First-principles data

vdW-DF-cx run on RhNiCuZn(110) (F-43m), 8.2 Å film (remark: doubtful: the smearing may have much effect on the result) finished: spin polarization around the Fermi energy = -16.59 %, max. atomic spin moment ms = 0.194 μ_B
DFT (r2SCAN) run on Co2PdNi3(010) (C2/m), 11.4 Å film finished: spin polarization around the Fermi energy = -69.08 %, max. atomic spin moment ms = 2.173 μ_B
hybrid DFT (HSE06) run on EuIn4, (110)-cut slab, about 9 Å thick, with Sn for the outermost In finished: spin polarization around the Fermi energy = 1.69 %, max. atomic spin moment ms = 7.021 μ_B
hybrid DFT (HSE06) run on TiNiP(001) (Pnma), 6.9 Å film finished: spin polarization around the Fermi energy = 13.89 %, max. atomic spin moment ms = 1.200 μ_B
DFT-PBEsol run on L12 MnPt3 (Pm-3m) (remark: doubtful) finished: spin polarization around the Fermi energy = 37.80 %
HISS run on Co3PdNi2(110) (P4/mmm), 3.5 Å film finished: spin polarization around the Fermi energy = 69.40 %
DFT-PBEsol run on Ce2NiGa10 (I4/mmm) (remark: doubtful) finished: spin polarization around the Fermi energy = 47.44 %
DFT (r2SCAN) run on Ta5Fe (P4/mmm), (110) surface, 4.5 Å film finished: spin polarization around the Fermi energy = -23.16 %, max. atomic spin moment ms = 1.722 μ_B
DFT (r2SCAN) run on NiAl2O4 (nickel(II) aluminate) (I4_1/amd), Rh on the Ni site, 1 in 4 finished: spin polarization around the Fermi energy = -99.13 %, total spin magnetic moment of the cell = 9 μ_B, max. atomic spin moment ms = 1.999 μ_B
DFT (r2SCAN) run on GdSnO (P4/nmm) finished: spin polarization around the Fermi energy = 5.58 %, max. atomic spin moment ms = 6.920 μ_B
DFT (r2SCAN) run on Hf3TaFe4 (P4/mmm), (110) surface, 6.5 Å film (remark: doubtful) finished: spin polarization around the Fermi energy = -40.79 %
r2SCAN+rVV10 run on Ag2NiGaF8 (Cmmm), (010) surface, 3.7 Å film (remark: doubtful) finished: spin polarization around the Fermi energy = 50.49 %
DFT (r2SCAN) run on L12 PtNi3 (Pm-3m) (remark: doubtful: the average over energy may be far from the value at the Fermi level itself, and can even change the other way) finished: spin polarization around the Fermi energy = -72.08 %
DFT-PBEsol run on NbVCo2 (P4/mmm), Fe on the Co site, 1 in 16 (remark: doubtful: the cells may be in different spin or electronic states, so their differences needn't come from the stated change) finished: spin polarization around the Fermi energy = 3.11 %, total spin magnetic moment of the cell = 1.5 μ_B, max. atomic spin moment ms = 0.619 μ_B
DFT (r2SCAN) run on Co4Pd(11-20) (R-3m), 5.1 Å film (remark: doubtful) finished: spin polarization around the Fermi energy = -54.10 %
hybrid DFT (HSE06) run on NiCu5 (P-3m1), (11-20) surface, 3.8 Å film finished: spin polarization around the Fermi energy = -6.28 %, max. atomic spin moment ms = 0.897 μ_B
DFT (r2SCAN) run on MnPt2Sn4 (R-3m), (10-11) surface, 11.1 Å film (remark: doubtful) finished: spin polarization around the Fermi energy = -6.25 %
DFT-PBEsol run on Mn2CoGe (F-43m), Hf substituting for Co, 1 in 8 (remark: doubtful: the cells may be in different spin or electronic states, so their differences needn't come from the stated change) finished: spin polarization around the Fermi energy = 46.99 %, total spin magnetic moment of the cell = 23.76 μ_B
DFT (r2SCAN) run on L12 TiPt3 (Pm-3m), Cr on the Ti site, 1 in 8 finished: spin polarization around the Fermi energy = 24.44 %, total spin magnetic moment of the cell = 4.031 μ_B, max. atomic spin moment ms = 3.635 μ_B
DFT (LDA) run on NbCo2Te3 (P2_1/m) (remark: doubtful: differences from other cells or methods may come from unequal k-meshes, smearings or other settings) finished: spin polarization around the Fermi energy = -30.23 %
DFT (r2SCAN) run on MnNi2(101) (I4_1/amd), 10.4 Å film (remark: doubtful) finished: spin polarization around the Fermi energy = -56.95 %
DFT (r2SCAN) run on TaNb2MoCo12 (I4mm), neutral Nb vacancy defect (site 2 of 2), 32-atom cell finished: spin polarization around the Fermi energy = -63.06 %, total spin magnetic moment of the cell = 17.64 μ_B, max. atomic spin moment ms = 1.327 μ_B
hybrid DFT (HSE06) run on cubic BaFeO3 (remark: doubtful) finished: spin polarization around the Fermi energy = 98.92 %
DFT-PBEsol run on Rh2CoAl(110) (Fm-3m), 8.3 Å film (remark: doubtful) finished: spin polarization around the Fermi energy = -72.65 %